First-principles data

Within DFT-PBE, a (110) film of Co2Pd (about 7 Å thick ({100} on the underlying cubic axes), with Cu for the outermost Pd) is found to have an average DOS within approximately ±0.2 eV of the Fermi level of 0.911 states/eV per atom, a spin polarisation in the vicinity of the Fermi level of -66.75 % and a largest local magnetic moment (spin contribution) of 1.889 μB.
The (101) surface of tetragonal BaNi2As2 (I4/mmm) (11.6 Å film) was studied in DFT-PBE, where its average DOS within approximately ±0.2 eV of the Fermi level equals 0.692 states/eV per atom.
The (110) surface of Rh₂CdPb₃ (Fmm2) (film 10.0 angstroms in thickness) was studied in DFT-PBE, where its average DOS within approximately ±0.2 eV of the Fermi level equals 0.707 states/eV per atom.
Within DFT-PBEsol, the (001) surface of AuGa (Pnma) (film 12.7 angstroms in thickness) is found to have an average DOS within approximately ±0.2 eV of the Fermi level of 0.342 states/eV per atom.